DFT results

[HSE06 on r2SCAN geometries] amorphous InGaZnO₄ with a low mass density of 5.24 g cm⁻³, O atom (bonded to 3 Ga and 1 Zn; 2.86 Å from the defect) at an O vacancy (charge 0; the missing O was bonded to 2 In and 1 Ga; nearest metals In at 1.7 Å, In at 1.8 Å, Ga at 2.2 Å, Ga at 2.9 Å and In at 3.4 Å) (remark: such values missed their lab check; a learned potential made the glass): quadrupole coupling C_Q of ¹⁷O = -2.71 MHz
[r2SCAN+rVV10] stack of MoS2, WS2 and WS2 (bottom to top) in AbA CaC BcB stacking, stacking written from the bottom layer up, anion sites capitalized, lattice mismatch fully accommodated by strain (remark: not checked against measurements): electron transfer upward from layer 1 to layer 2 = -2.71 ×10¹² cm⁻², electron transfer upward from layer 2 to layer 3 = -1.60 ×10¹² cm⁻²
[RPBE//r2SCAN+rVV10] bare Mo(110) surface, reaction Et* + H* → C2H6 (ligand's removal by adsorbed hydrogen; following C2H6 → Et* + H*), 1.12 nm² simulation cell (remark: not checked against measurements): activation barrier = 1.19 eV, reverse barrier (from the adsorbed products) = 0.87 eV
[r2SCAN on r2SCAN+rVV10 geometries] p(2×2)-O/Ir(111) (0.25 ML, fcc hollow), C atom (bonded to 3 H and N; one of 6 alike) of intact adsorbed SiH(NMe2)3, surface coverage 0.98 nm⁻² (remark: at best metastable, as a reacted form is lower): Bader charge of C (ground state) = 0.36 e, Bader charge of C (with the core hole, counting its charge) = -0.77 e, adsorbate's gain of Bader electrons with the core hole (which overstates the charge transfer) = 0.36, range of the initial-state C 1s shifts over the like atoms (highest less lowest) = 0.11 eV
[transition-state theory on rev-vdW-DF2//r2SCAN+rVV10 (no better than guessing on published processes)] bare Ru(0001) versus α-cristobalite SiO2(101) with 4.9 single silanols per nm², initial uptake of RuO4 with no inhibitor, precursor partial pressure 10 Pa (remark: this method missed its lab check on sticking probabilities; first steps on ideal surfaces, not a film's selectivity; the limits are for a further step that takes 1 s or no time; this approach missed its lab check on selectivity; uptake on Ru(0001) may be too high): lower limit of log10 of the uptake rate on Ru(0001) over that on hydroxylated cristobalite (150 °C) = 14.1, lower limit of log10 of the uptake rate on Ru(0001) over that on hydroxylated cristobalite (250 °C) = 12.1, lower limit of log10 of the uptake rate on Ru(0001) over that on hydroxylated cristobalite (350 °C) = 10.6, upper limit of log10 of the uptake rate on Ru(0001) over that on hydroxylated cristobalite (150 °C) = 24.9, upper limit of log10 of the uptake rate on Ru(0001) over that on hydroxylated cristobalite (250 °C) = 23.3, upper limit of log10 of the uptake rate on Ru(0001) over that on hydroxylated cristobalite (350 °C) = 22.2
[DFT-PBEsol] IrAl [Pm-3m], randomly placed interstitial O atoms, 11.8 per 100 lattice sites (remark: a cell changed shape, which a film might not allow; not fully relaxed): density = 12.6 g/cm³, volume change from the perfect crystal with as many sites (uncertain by 0.5 points or more) = 9.5 %
[DFT (r2SCAN)] LiNbO3 [R3c], LiNbO3-type structure, in shear on (0001) along [1-100], other stresses relaxed: true shear stress (at 1.4% shear strain) = 0.83 GPa, true shear stress (at 3.5% shear strain) = 2.03 GPa, true shear stress (at 7% shear strain) = 3.96 GPa, true shear stress (at 10.5% shear strain) = 5.49 GPa, true shear stress (at 12.2% shear strain) = 5.95 GPa, true shear stress (at 14% shear strain) = 6.28 GPa
[DFT-PBEsol] tetragonal (P42/nmc) HfO2 with Al on 6.25% of the cation sites and Ta on 6.25% of the cation sites, stress-free, one quasi-random Hf28Al2Ta2O64 cell (remark: not checked against measurements; the tetragonal cell is distorted, and is tetragonal only on average): mean optical permittivity = 5.01
[ωB97M-V//ωB97X-D3(BJ)] the gas-phase dissociation Si(SiMe3)F2 → SiF2 + SiMe3 (remark: not checked against measurements): bond dissociation energy at 0 K = 1.27 eV
[scalar-relativistic LDA] isolated neutral C–Lu diatomic system, lowest-lying state found, classical elastic scattering, repulsive part of the interaction, vs. relative kinetic energy (remark: not checked against measurements): momentum-transfer cross section (at 100 eV) = 2.50 Å², momentum-transfer cross section (at 300 eV) = 1.53 Å², momentum-transfer cross section (at 1000 eV) = 0.764 Å², momentum-transfer cross section (at 3000 eV) = 0.358 Å²
[r2SCAN + T-matrix and Boltzmann transport] β-Si3N4 [P63/m], vacancy on Si's site, charge -4, no free-carrier scattering, averaged over directions (remark: this method missed its lab check on dopants that give free carriers; the defect's scattering is probably a little low; this method makes the pure crystal's conductivity far too high; a defect's relative effect may be much too large; a lower structure may have been missed; this charge state may not be the stable one): threshold defect concentration (lowering the lattice thermal conductivity at 300 K by 10%) = 4e+18 cm⁻³, threshold defect concentration (lowering the lattice thermal conductivity at 300 K by 50%) = 5.8e+19 cm⁻³
[rev-vdW-DF2] reaction Al(acac)(CH3)2* → Al(acac)(CH3)* + CH3* on Co(0001), acac: acetylacetonate (remark: this method missed its lab check; no saddle, as the path falls straight to the products; the top lies below the separated reactants or products): energy of the proposed path's top above the adsorbed reactant = -0.09 eV, energy of the proposed path's top relative to the gas-phase reactant = -1.37 eV